DFT results

NaBa$_3$Sc$_2$InAs$_2$O$_5$ [I-4m2], (116) surface; r2SCAN; ionization potential (IP) 3.02 eV
CdPo [P4$_2$/mnm], (100) surface; r2SCAN; ionization potential (IP) 5.24 eV
SrSiN2 [Cmce], (010) surface; r2SCAN; ionization potential (IP) 1.92 eV
SrMg$_2$Sb$_2$ [P-3m1], (01-11) surface; r2SCAN; ionization potential (IP) 4.01 eV
Ra$_4$Bi$_2$O$_9$ [P-1], (02-1) surface; r2SCAN; ionization potential (IP) 3.57 eV
LaMoN$_3$ [R3c], (11-20) surface; PBEsol; ionization potential (IP) 5.33 eV
BiMnO$_3$ [P6$_3$cm], (10-10) surface; r²SCAN+rVV10; ionization potential (IP) 4.64 eV
LiBiSe2 [R-3m], (10-14) surface; r²SCAN+rVV10; ionization potential (IP) 4.98 eV
PrH$_3$ [Pnnm], (011) surface; PBEsol (remark: 4f levels left out); ionization potential (IP) 4.30 eV
BeH(BH$_4$) [I-4], (110) surface; r2SCAN; ionization potential (IP) 7.90 eV
La$_2$MgSiO$_6$ [R-3], (10-14) surface; r2SCAN; ionization potential (IP) 6.21 eV
Cs$_3$BiTe$_3$ [P2$_1$3], (100) surface; r²SCAN+rVV10; ionization potential (IP) 3.98 eV
Ca2B6O11 [P4bm], (100) surface; r2SCAN; ionization potential (IP) 7.46 eV
Bi$_6$IrO$_{12}$ [R-3], (11-20) surface; r2SCAN; ionization potential (IP) 4.60 eV
GaSe [Pmn2$_1$], (010) surface; r²SCAN+rVV10; ionization potential (IP) 6.20 eV; vs measured: GaSe (phase not stated): ionisation energy 5.4 eV
MgTe [Pm-3n], (111) surface; r²SCAN+rVV10; ionization potential (IP) 5.97 eV